{"formula": "oxygen vacancy in amorphous gallium–tin oxide (Ga:Sn atomic ratio 1:1)", "xc": "DFT (r2SCAN)", "remark": "a learned potential made the glass; probably too shallow; leaves out levels buried in the valence band; some of its traps are shallow in r2SCAN, and may ionise in a larger cell", "standard deviation over sites of the filled Kohn-Sham defect level (charge 0) [eV]": 0.41}
{"formula": "interstitial hydrogen close to the interface between Al2SiO5 and GaN(0001)", "case": "2.8 Å from interface 2 into the amorphous Al2SiO5 layer, N-polar GaN(000-1) in contact with a-Al2SiO5, +1 charge state bonded to 1 O, -1 charge state bonded to 1 Al", "xc": "hybrid DFT (HSE06)", "remark": "one site in one model; this method missed its lab check", "isotropic H-1 hyperfine coupling of the atom with the most spin (charge state 0) [MHz]": 1436.7}
{"formula": "ZrHfO4", "sg": "Pc", "case": "La–H complex (La_{Hf}–H_{i}), polar orthorhombic phase, Hf and Zr in alternate (001) planes, charge +1, spin 1/2, about C1 symmetry, nucleus: O with 1 O at 2.07 Å, 1 Hf at 2.09 Å, 1 Zr at 2.11 Å and 1 La at 2.31 Å, with the most spin", "xc": "hybrid DFT (HSE06)", "remark": "a lower, rearranged state exists", "net p spin on the atom (in its PAW sphere) [electrons]": 0.451}
{"formula": "the gas-phase dissociative electron attachment e⁻ + VCl3(NiPr2) → VCl3 + NiPr2⁻", "xc": "ωB97M-V//ωB97X-D3(BJ)", "remark": "not checked against measurements", "thermochemical threshold energy at 0 K [eV]": 1.90}
{"formula": "wurtzite AlN", "case": "Li–vacancy complex (Li_{Al}–Vac_{N}), charge 0, spin 1/2, about Cs symmetry, nucleus: Al with 4 N at 1.88 to 1.91 Å, 3.0 Å from the atom with the most spin, mean of 2 alike", "xc": "DD-PBE0 on HSE06 geometries", "remark": "the isotropic part lacks core polarization", "isotropic ²⁷Al hyperfine coupling a [MHz]": 6.67, "axial ²⁷Al hyperfine coupling b (A∥ = a + 2b) [MHz]": 0.49}
{"formula": "α-cristobalite SiO2 cut along the (101) plane and hydroxylated to 4.9 Q³ Si–OH groups per nm²", "case": "etch step (*CH2)SiF(CH3)2 + HCl(g) → *CH3 + SiClF(CH3)2(g) (HCl breaking the last Si-C back bond), simulation box with 1.63 nm² in-plane area", "xc": "HSE06-D3(BJ)//r²SCAN+rVV10 with a ωB97M-V cluster correction", "remark": "not checked against measurements", "adsorption energy before reaction (negative if bound) [eV]": -0.40, "reaction energy (from the separated reactants to the separated products) [eV]": -0.58, "reaction energy (from the separated reactants to the adsorbed products, before desorption) [eV]": -1.04, "desorption energy of the gaseous product [eV]": 0.46}
{"formula": "a free-standing (112) film of 8 cation layers cut from tetragonal (P42/nmc) HfO2", "case": "indexed on a 3.6 × 3.6 × 5.2 Å cell, with 3 × (O added as a peroxide) on each face per 36 Å² cell", "xc": "r²SCAN on r²SCAN+rVV10 geometries", "remark": "not checked against measurements; the bare film is only metastable; it may have no barrier to the lower form; only metastable", "energy change from the bare film (per O added as a peroxide, taking up O2, negative if favorable) [eV]": 0.302}
{"formula": "an O vacancy near the interface of HfO2 on Ge(001)", "case": "0.4 Å into the amorphous HfO2 from interface 1, the upper (001) face of Ge against HfO2, at a site bonded to 2 Ge + 1 Hf", "xc": "TASK", "remark": "one site in one model; shallow levels aren't counted", "stable charge across the gap of Ge [e]": 0.00}
{"formula": "[Pt(C2H3N3)(OH)4(H2O)]⁰(aq)", "case": "octahedral, singlet, ligand bound by 1 ring N, protonated at ring N; ligand, in any protonation state: 1,2,4-triazole", "xc": "B3LYP-D4/C-PCM with no outer waters", "bond length from Pt to the ligand's ring N [Å]": 2.044, "shortest bond length from Pt to hydroxide [Å]": 1.966, "longest bond length from Pt to hydroxide [Å]": 2.019, "bond length from Pt to water [Å]": 2.114}
{"formula": "hydrogen-passivated Si0.5Ge0.5(100)-2×1 surface with a single H bonded to every dimer atom", "case": "etch step H(g) → H (on the site's neighbour Si), with none of the surface's bonds parted (the first reaction of H• near the Ge-Si back bond of (*Ge)(*Si)GeH2; once the site has reacted with 1 H2), near the site: one Si that starts bonded to Si at 2.35, Si at 2.37, Si at 2.38 and Ge at 2.39 Å, 1.22 nm² cell", "xc": "HSE06-D3(BJ)//r²SCAN+rVV10 with a ωB97M-V cluster correction", "remark": "not checked against measurements; one random arrangement of the alloy", "reaction energy (from the separated reactants to the product) [eV]": -0.53}
{"formula": "uncovered (110) face of tantalum", "case": "C atom (in C2H5N; bonded to 3 H and N) of reacted SiMe2(NMe2)2 (split into C4H12NSi (on Ta), C2H5N (on Ta) and H (on Ta)), surface concentration Γ = 0.81 nm⁻²", "xc": "RPBE ΔSCF on r²SCAN+rVV10 geometries", "remark": "its lab check passed, but had no case like this; other products may be lower", "core-level C 1s binding energy (from the Fermi level, calibrated to one measured line) [eV]": 285.56}
{"formula": "Ag impurity at the hcp Ru (20-21)[1-210] symmetric tilt GB", "case": "1.39 solute atoms/nm²", "xc": "RPBE", "remark": "the same calculation in r2SCAN missed its lab check", "segregation energy from its most stable site in bulk Ru (negative if bound) (most stable site) [eV]": -0.96}
{"formula": "cubic Ag", "sg": "Fm-3m", "case": "N_{i} migration, NH3/H2 atmosphere at 1 bar per gas, treated as a dilute solid solution with no compound precipitation", "xc": "PBEsol + harmonic transition-state theory on rescaled r²SCAN geometries and vibrations", "remark": "the same calculation in r2SCAN missed its lab check on diffusivities", "log10 of the permeability in atoms/(m s) (100 °C)": -36.0, "log10 of the permeability in atoms/(m s) (400 °C)": -9.2, "log10 of the permeability in atoms/(m s) (800 °C)": 3.4}
{"formula": "the reaction SiIN(C(CH3)(NCH(CH3)2))(CH(CH3)2)* → SiN(C(CH3)(NCH(CH3)2))(CH(CH3)2)* + I* on Ni/Si-terminated NiSi(010) (axes b < a < c)", "xc": "harmonic transition-state theory on rev-vdW-DF2", "remark": "this method missed its lab check on barriers", "log10 of the forward rate constant in s⁻¹ (200 °C)": 11.7, "log10 of the forward rate constant in s⁻¹ (300 °C)": 11.9, "log10 of the forward rate constant in s⁻¹ (400 °C)": 12.1}
{"formula": "Ge-Ge bond-breaking attack of HF2⁻(aq) on the Ge(GeH3)(OH)2-GeH3 cluster model of germanium", "case": "with 4 extra explicit water molecules and 1 M etchant, via an associative route", "xc": "PBE0-D3(BJ)/SMD//B3LYP-D4", "remark": "this method missed its lab check", "Gibbs energy of the reactant complex relative to the separated reactants (25 °C) [kJ/mol]": 12.9, "Gibbs energy of the first transition state relative to the separated reactants (Ge-F forms, 25 °C) [kJ/mol]": 62.7, "Gibbs energy of the first intermediate relative to the separated reactants (adduct, 25 °C) [kJ/mol]": 39.5, "Gibbs energy of the second transition state relative to the separated reactants (Ge-Ge breaks and H transfer, 25 °C) [kJ/mol]": 107.1, "Gibbs energy of the second intermediate relative to the separated reactants (with the bond broken and a new group on the center, 25 °C) [kJ/mol]": 105.6, "Gibbs energy of the third transition state relative to the separated reactants (H transfer, 25 °C) [kJ/mol]": 113.0}
{"formula": "SiCl3–H bond-breaking step SiHCl3* → SiCl3* + H* on Si-terminated Mo3Si(110) with 3.7 PF3 nm⁻² preadsorbed", "case": "slab area 1.35 × 10⁻¹⁴ cm² per cell", "xc": "RPBE//rev-vdW-DF2", "remark": "any barrier to entering the layer is left out", "energy of the transition state relative to the gas-phase reactant [eV]": 1.39}